Simulation summary

formula  space group  system  theory  remark  result
Lu3Cu4Si4  Immm  r2SCAN structure, axes a < b < c  r²SCAN+SOC  -  ⟨vF⟩ 6.30 ×10⁵ m/s
TiN(111) with θ(O) = 1 at the next N sites and θ(H) = 1/3 on top of the O  -  reaction O-H* + Ru(tmm)(CO)3 → O-Ru(CO)3(tmm·H)* (Ru(tmm)(CO)3 = tricarbonyl(trimethylenemethane)ruthenium), A = 0.93 nm² per cell  RPBE//r²SCAN+rVV10  r2SCAN+rVV10 missed its lab check on barriers; a structure isn't fully relaxed; the saddle may be that of another motion  ΔE‡ (from the adsorbed state) 2.05 eV; apparent activation energy relative to the separated reactants 2.29 eV